Simulation summary

pristine Co(0001), surface Co atom (bonded to 2 H and 9 Co; 0.1 Å above the adsorbate-free surface's top heavy atom) beside reacted AsH3 (split into As (on Co) and 3 × H (on Co)), surface coverage 1.19 nm⁻²; PBEsol ΔSCF on r2SCAN+rVV10 geometries (remark: its lab check passed, but had no case like this; other products may be lower; about the mean of a spin-split line); Co 2p3/2 core-level shift with respect to the substrate line: -0.12 eV
pristine Mo(110), surface Mo atom (bonded to H and 10 Mo, and to C of the adsorbate; level with the adsorbate-free surface's top heavy atom; one of 2 alike) beside the adsorbed product of the step NMe2* → MeN=CH2* + H* (earlier: NMe2 is adsorbed alone), surface coverage 0.89 nm⁻²; PBEsol ΔSCF on r2SCAN+rVV10 geometries (remark: its lab check passed, but had no case like this; the product may have lower forms); Mo 3d5/2 BE (vs. EF, one-point calibration to experiment): 227.72 eV; Mo 3d5/2 core-level shift with respect to the substrate line: -0.18 eV
low-density amorphous InGaZnO4 (5.24 g/cm³), O atom (bonded to 2 In and 1 Ga at 1.84 to 2.19 Å), defect-free, melt-quenched sample 8; LAK on r2SCAN geometries (remark: such values missed their lab check; a learned potential made the glass); C_Q(¹⁷O): 4.20 MHz
pseudomorphic Ta/Ir(100), 3 ML coverage; r2SCAN+rVV10; work function: 5.03 eV; shortest distance between the first layer and substrate Ir atoms: 2.82 Å; first-layer Bader charge per atom: 0.58 e; magnitude of the topmost atomic layer's Hirshfeld magnetic moment per atom (spin only): 0.00 μB; surface-layer d-band centre with respect to the Fermi level: 1.12 eV
freestanding HfO2 membrane with (011) faces and 8 cation layers, derived from the polar oIII polymorph (Pca2_1), spontaneous polarization along c, positive termination takes up 1 NH2⁻ and negative termination 1 H⁺, both per 37 Å²; HSE06 on r2SCAN+rVV10 geometries (remark: not checked against measurements; sensitive to the arrangement of H); vacuum level offset ΔE_vac (positive polar face minus negative polar face): 1.12 eV
clean Ge0.875Sn0.125(001)-2×1, strained to the lattice of Ge (−1.9%), reaction GeH4(g) → GeH3* + H* (dissociative adsorption) at the two atoms of one dimer (bare Ge and bare Ge), 2.56 nm² cell; rev-vdW-DF2//r2SCAN+rVV10 (remark: not checked against measurements; one random arrangement of the alloy); adsorption energy of the reactant before it reacts (negative values mean binding): -0.30 eV; E(product) − E(separated reactants): -1.27 eV
clean MgO(100), C atom (in C2H3O2; bonded to 3 H and C) of reacted acetic acid (split into C2H3O2 (on Mg) and H (on O)), surface coverage 0.71 nm⁻²; r2SCAN+rVV10 (remark: other products may be lower); r(C-H): 1.09 Å; length of the C–C bond: 1.51 Å; z coordinate relative to the highest non-hydrogen atom of the slab without adsorbate: 4.0 Å
clean Si(001)-2×1 terminated by a monolayer of Sb, reaction Si (adatom) + Sb (top layer) → Si (top layer) + Sb (adatom) (an adatom's exchange into the top layer), surface supercell of 2.36 nm²; transition-state theory on HSE06-D3(BJ)//r2SCAN+rVV10 (remark: not checked against measurements); lg(k/s⁻¹) at 400 °C: 5.7; lg(k/s⁻¹) at 600 °C: 7.3; lg(k/s⁻¹) at 800 °C: 8.3; lg(k/s⁻¹) at 1000 °C: 8.9
β-Si3N4(0001) with 6.0 × 10¹⁴ NH2/cm² and 6.0 × 10¹⁴ NH/cm², etch step (*N)2(*NH)SiF + HF(g) → (*N)2SiF2···*NH2 (HF adding across the Si-N back bond (to *NH); biaxially strained by -4%), in-plane cell area of 1.38 nm²; r2SCAN+rVV10; calculated E_gap (thin slab, incl. surface states, before reaction): 3.71 eV; calculated energy gap Eg of the thin slab with its surface states at the transition state: 3.89 eV; calculated E_gap (thin slab, incl. surface states, products adsorbed): 3.72 eV
a single P adatom on Cu(111); transition-state theory on RPBE with r2SCAN+rVV10's prefactor (remark: the same calculation in r2SCAN+rVV10 missed its lab check on barriers; only a scale, as the barrier is under 3 kT); rate constant k_hop(25 °C) per path, easiest direction: 2.4e+11 s⁻¹; rate constant k_hop(100 °C) per path, easiest direction: 4.3e+11 s⁻¹; rate constant k_hop(250 °C) per path, easiest direction: 8.4e+11 s⁻¹; rate constant k_hop(400 °C) per path, easiest direction: 1.2e+12 s⁻¹
amorphous In-Ga oxide (In:Ga = 1:5), O atom (bonded to 2 In and 2 Ga; 2.84 Å from the defect) at interstitial H (charge +1; as a hydroxyl; nearest metals Ga at 2.3 Å, Ga at 2.4 Å, Ga at 2.5 Å, In at 3.1 Å and In at 3.2 Å); DFT-r2SCAN (remark: not checked against measurements; a learned potential made the glass; without the cell's charged background, about 0.2 eV higher per unit of positive charge; with the core hole its sign may differ); initial-state contribution to the O 1s binding energy shift from the average over O atoms in the defect-free film: -0.01 eV; O 1s BE shift (initial state only, same atom, defective minus pristine): 0.15 eV
nickel monoaluminide (NiAl) (space group Pm-3m, #221), chemical (antisite) disorder, chemical long-range order 0.00 on a scale from 0 for random to 1 for ordered; r2SCAN on PBEsol geometries (remark: the lattice partly rebuilt itself on relaxing; a cell changed shape, which a film might not allow); approximate relative contribution of nickel to the PDOS at EF: 92 %; approximate relative contribution of aluminum to the PDOS at EF: 8 %
Cu2O(100) with 5.6×10¹⁴ cm⁻² bridging OH (copper native oxide model), reaction [C4H9S]* + Ru(EtCp)2 → EtCp* + [C4H9S]Ru(EtCp) (Ru(EtCp)2 = bis(ethylcyclopentadienyl)ruthenium) at a full inhibitor layer of butanethiol (bound by BuSH + OH* → C4H9S* + H2O; 5.6 per nm²), supercell area of 1.43 nm²; HSE06-D3(BJ)//r2SCAN+rVV10 (remark: not checked against measurements; a surface atom is drawn up, over an unknown barrier; an inhibitor lifts off the surface, over an unknown barrier; from a constrained structure, not a true saddle); ΔE‡ relative to the separated reactants: 6.32 eV
low quartz (silica), arsenic substituting for silicon adjacent to a fluorine interstitial defect, charge -1, spin 1/2, about C1 symmetry, nucleus: Si with 4 O at 1.60 to 1.63 Å, 3.07 Å from the atom with the most spin; r2SCAN on HSE06 geometries (remark: this charge is never the stable one); net unpaired spin inside the atomic Voronoi polyhedron: 0.006 electrons
baddeleyite (zirconia), chromium substituting for zirconium, μ_tot(q = +1) = 1 μB, μ_tot(q = 0) = 2 μB; DFT-r2SCAN (remark: from an extrapolated curve; such barriers missed their lab check, and real ones can be far lower); classical electron capture barrier at charge +1 from the configuration coordinate diagram: 1.56 eV; non-radiative electron-capture barrier by Marcus theory, starting from charge state +1: 1.62 eV
thermal atomic layer deposition of Al3Ti on the aluminum-terminated (110) surface of Al3Ti from Ti(N(CH3)2)4 followed by Al(CH3)3, doses: 10 Pa for 2 s then 100 Pa for 10 s, with 5 s purges; a mean-field microkinetic model on optB88-vdW//rev-vdW-DF2 (worse than guessing on published processes) (remark: this model missed its lab check; the model has no sink for the precursor's carbon, so any that stays limits growth; saturation is unsure, as dense layers rebuild the surface; the cycles deposit an excess of the co-reactant's metal, with solid C favoured; the co-reactant alone keeps depositing its own metal); net Al GPC at 400 °C: 3.0 atoms/nm²; net Ti GPC at 400 °C: 0.00 atoms/nm²
single Si dopant replacing a host atom 4.2 Å under the Ru(0001) surface; rev-vdW-DF2; vertical offset of Si above the highest atoms of the clean substrate: -4.22 Å; Si offset from the lattice site: 0.03 Å; d_min(Si–Ru): 2.64 Å; AIM atomic charge q_Si: 0.33 e; maximum host-atom displacement: 0.03 Å
scandium trialuminide (Al3Sc) (space group Pm-3m, #221), hydrogen interstitial defect, most stable position, H coordination: 2 Al + 2 Sc, H source: H2(g); DFT-r2SCAN (remark: not checked against measurements); energy of solution ΔE_sol (ZPE not included): 0.71 eV; dissolution energy including zero-point vibrational energy: 0.75 eV
ruthenium(III) iodide (RuI3) (space group Pmmn, #59); r2SCAN+rVV10//rev-vdW-DF2 (remark: not checked against measurements); ΔEf (from solid Ru and I₂ gas): -0.44 eV per atom
amorphous oxide of In and Zn in the atomic ratio 5:1, H atom (of a hydroxyl; nearest O at 0.971 and 2.20 Å; its O has Zn at 2.01 Å (which has 4 O), In at 2.12 Å (5 O)) at interstitial H (charge -1; as a hydroxyl; nearest metals Zn at 2.4 Å, Zn at 2.5 Å, In at 2.7 Å, In at 2.7 Å and In at 3.5 Å); LAK on r2SCAN geometries (remark: such values missed their lab check, which had only other elements; a learned potential made the glass; it may ionize in a larger cell; metals trap two of the electrons, and in HSE06 such forms are almost never as stable as charge +1; includes a lasting rearrangement of the glass); C_Q(²H): 0.280 MHz; quadrupole asymmetry parameter η: 0.03
amorphous oxide of In and Zn in the atomic ratio 1:3, Zn atom (bonded to 4 O; 1.74 Å from the defect) at an O vacancy (charge +2; the missing O was bonded to 1 In and 3 Zn; nearest metals Zn at 1.7 Å, In at 2.0 Å, Zn at 2.6 Å, Zn at 3.1 Å and Zn at 3.2 Å); DFT-r2SCAN (remark: such values missed their lab check; a learned potential made the glass); ⁶⁷Zn quadrupolar coupling constant C_Q: 14.2 MHz; quadrupole asymmetry parameter η: 0.61
elementary step CH3NCH* + * → CH2NCH* + H* on CoSi2(111) with Si termination; RPBE//rev-vdW-DF2 (remark: not checked against measurements); reaction energy at infinite separation of the adsorbed species: 0.88 eV
pristine Al(111), Cl atom (bonded to Hf; one of 2 alike) of intact adsorbed HfCl4, surface coverage 0.91 nm⁻²; r2SCAN on r2SCAN+rVV10 geometries; net Bader charge of the chlorine atom in the ground state: -0.62 e; Cl Bader charge (core-hole state, incl. hole charge): 0.02 e; adsorbate Bader electron gain in the core-hole state (overstates charge transfer): 0.71
intermediate in the aqueous oxidation of the Si-Ge bond of Si(OSiH3)3-GeH3 (a cluster model of SiGe under its native oxide) by peracetic acid, 3 further explicit waters, etchant at 1 mol/L, multistep oxidation; at this point: adduct; B3LYP-D4/C-PCM; Si-Ge bond distance (bond to the leaving group): 2.428 Å
the gas-phase dissociative electron attachment e⁻ + OsH3 → OsH2⁻ + H; r2SCAN-D4//ωB97X-D3(BJ) (remark: not checked against measurements); thermodynamic energy threshold E_thr at 0 K: 1.83 eV
Ge(110) surface with each topmost Ge atom bonded to one H atom, etch step (*Ge)(*GeH)2GeH + HBr(g) → (*Ge)(*GeH)2GeBr + H2(g) (HBr replacing H), in-plane cell area of 1.36 nm²; r2SCAN+rVV10 (remark: this method missed its lab check on barriers; includes a rearrangement after desorption); effective activation energy Ea,eff (largest rise from any state to any subsequent state, desorption included): 1.13 eV
2×1-reconstructed (100) face of silicon with one hydrogen atom chemisorbed on every dimer atom, band of the symmetric C-H stretch of CH3 bonded to N (4 modes per cell) at the reacting site after the step Si-H* + HfCp(NMe2)3 → Si-Hf(C5H5)(NMe2)2* + HNMe2, simulation cell of 1.2 nm²; r2SCAN+rVV10 (remark: the product may have lower forms); harmonic vibrational frequency (intensity-weighted average): 2936 1/cm; fundamental frequency in the Morse oscillator model: 2801 1/cm; harmonic wavenumber after deuteration (H → D): 2109 1/cm
wurtzite AlN co-doped with 4.17% C and 4.17% O on the anion sublattice, relaxed lattice, Al48C2N44O2 simulation cell; r2SCAN+rVV10; mean Z* of Al normal to the c axis: 2.53 e; average cc component of the Born effective charge tensor of Al: 2.69 e; mean Z* of N normal to the c axis: -2.54 e; average cc component of the Born effective charge tensor of N: -2.70 e; mean Z* of O normal to the c axis: -2.38 e; average cc component of the Born effective charge tensor of O: -2.52 e
third saddle point along the reaction coordinate for Si–Ge cleavage by HF2⁻ in water (SiGe modeled as a SiH3-GeH3 cluster), 3 further explicit waters, etchant at 1 mol/L, associative path; at this point: 2 H transfers; ωB97M-V/SMD//B3LYP-D4; Si-Ge Wiberg bond order (bond to the leaving group): 0.04; intrinsic atomic orbital (IAO) charge on the Si center: 1.07 e; IAO partial charge of the leaving germanium atom: -0.11 e
free-standing 1T-HfSe2 monolayer with S at the Se site; DFT-HSE06; favored charge state with the Fermi energy at the gap centre: 0.00 e; only stable defect charge: 0.00 e
an isolated pair of neutral Ag and Sn atoms, lowest electronic state found, head-on collision, by centre-of-mass energy; scalar-relativistic r2SCAN (remark: not checked against measurements); classical turning point at 1000 eV: 0.716 Å; classical turning point at 3000 eV: 0.518 Å
CuAu-I Ga0.5Al0.5As, titanium substituting for aluminum, chemically ordered alloy; DFT-r2SCAN; titanium Bader net charge at a total defect charge of +1: 1.56 e; titanium Bader net charge at a total defect charge of 0: 1.46 e; titanium Bader net charge at a total defect charge of -1: 1.29 e